Simulation summary

MgCd3Si4As8 in P1, (110) surface by r2SCAN meta-GGA -> specific surface energy 0.60 J/m²
CaMnSiS4 in I-4 by r2SCAN meta-GGA -> maximum local moment m_max 4.19 μB, saturation magnetization 0.00 T, lowest energy among non-FM spin configurations, referenced to FM -25.3 meV per magnetic atom
Ba8InGaSb6O24 in I-4m2 by r2SCAN+rVV10 -> net magnetic moment μ 0.00 μB/atom
Li4Mg2GaAl in Cmm2 by r2SCAN meta-GGA -> electron–phonon resistivity ρe-ph at room temperature times mass density 18.9 μΩ cm g/cm³
MgPdAs in F-43m by DFT-LDA -> calculated VBM–CBM gap 0.00 eV
SnGe2O6 in P42/mnm by DD-r2SCANH with spin-orbit coupling -> calculated VBM–CBM gap 4.38 eV
CsCdAlAs2 (100) in Pnma by r2SCAN+rVV10 -> specific surface energy 0.48 J/m²
BiInSe2 in P4/mmm by r2SCAN+rVV10 -> formation energy per atom -0.37 eV atom⁻¹